r²SCAN gives Mn replacing Cd (Mn_Cd) in chalcopyrite CdSiP2 (1 in every 10 substituted) a total magnetic moment per cell of 5 Bohr magnetons and a highest spin moment of any atom of 4.265 Bohr magnetons.

PBEsol gives the neutral Sc vacancy (V_Sc) (site 1 of 2) in orthorhombic MgSc4In3 (Pmma) (supercell size: 32 atoms, reference: pure elements) a formation energy of 1.61 eV.

PBEsol predicts that a (11-20) film of BaAlSnH (~11 Å thick, indexed on the ordered crystal's axes) has a CBM depth below vacuum of 3.57 eV.

PBEsol predicts that tetragonal ZrPbO4 (I41md) has a hole effective mass (harmonic mean over directions) of 1.856 m_0, a Voigt–Reuss–Hill shear modulus of 66.84 GPa, a Young's modulus E in the Hill approximation of 177.4 GPa, an elastic constant C11 of 334.3 GPa and an elastic constant C12 of 9.27 GPa.